Simulation summary

a free-standing (101) film of 8 cation layers cut from polar orthorhombic (Pca21) Hf0.5Zr0.5O2, polar axis c, Hf and Zr in alternate planes, at +1.5% biaxial strain, with 1 × (OH⁻ added on the positive face and H⁺ added on the negative face) per 38 Å² cell by r²SCAN+rVV10 (remark: not checked against measurements; sensitive to the arrangement of H; the k-mesh can miss a band edge) → ionization energy at the positive polar face 6.91 eV, IP (P⁻ surface) 5.38 eV, χ (P⁺ surface) 3.23 eV, electron affinity of the negative polar surface 1.70 eV, theoretical E_gap (counting any surface states) 3.68 eV